Formula, Functional, Remark, Result
one F atom on freestanding h-BN monolayer with a V_B defect having its 3 rim sites occupied by substitutional O, RPBE-D3(0) on r²SCAN+rVV10 geometries, "r2SCAN+rVV10 missed the one such barrier measured; bonds of the sheet break open; partly strain, at r2SCAN+rVV10's lattice constant", "penetration barrier through the sheet from the landing site 1.68 eV; transition-state energy for permeation relative to the free atom -0.20 eV; energy at the penetration saddle point, ½ F2 reference 0.77 eV; relative energy of the penetration transition state, pristine-sheet adatom reference 1.59 eV"
"Cs adatom on free-standing 1H-MoSe2 monolayer with a MoSe_6 vacancy, one Mo removed with all six nearest Se", HSE06+rVV10 on r²SCAN+rVV10 geometries, not checked against measurements; the empty opening is metastable; leaving the opening costs more, penetration barrier through the sheet from the landing site 1.06 eV
one Zr atom on free-standing graphene with a divacancy rebuilt as three pentagons and three heptagons, RPBE on r²SCAN+rVV10 geometries, not checked against measurements; a trap on the path costs more to leave; assumes that the spin changes freely, penetration barrier through the sheet from the landing site 4.09 eV
single Pb atom on freestanding 1H-MoSe2 monolayer with two adjacent Se column vacancies (four Se atoms missing), r²SCAN+rVV10, not checked against measurements; leaving the opening costs more, penetration barrier through the sheet from the landing site 1.94 eV
one Sc atom on free-standing monolayer 1H-MoSe2 with O in place of one Se of the upper face, rev-vdW-DF2 on r²SCAN+rVV10 geometries, "not checked against measurements; a trap on the path costs more to leave; from below, a trap on the path costs more to leave", "through-layer migration barrier for an atom landing on the upper face, relative to its landing site 2.45 eV; penetration barrier from below, relative to the landing site 1.10 eV"
single Re atom on freestanding 1H-WSe2 monolayer with two adjacent Se column vacancies (four Se atoms missing), RPBE on r²SCAN+rVV10 geometries, not checked against measurements; leaving the opening costs more, penetration barrier through the sheet from the landing site 0.74 eV
"one N atom on suspended monolayer h-BN containing a six-atom single-ring pore edged by 6 atoms, each terminated with one H", r²SCAN+rVV10, r2SCAN+rVV10 missed the one such barrier measured; the atom probably desorbs more easily than it passes; assumes that the spin changes freely; changing places with one of the sheet's atoms may be far easier, penetration barrier through the sheet from the landing site 1.05 eV
"single In atom on suspended monolayer h-BN with a B monovacancy, 4% biaxial tension applied", RPBE on r²SCAN+rVV10 geometries, not checked against measurements; leaving the opening costs more, penetration barrier through the sheet from the landing site 0.48 eV
"one Ti atom on free-standing monolayer 1H-MoS2 with one S vacancy in the upper face, at 2% biaxial tension", RPBE on r²SCAN+rVV10 geometries, not checked against measurements; assumes that the spin changes freely, "through-layer migration barrier for an atom landing on the upper face, relative to its landing site 3.91 eV; penetration barrier from below, relative to the landing site 1.84 eV"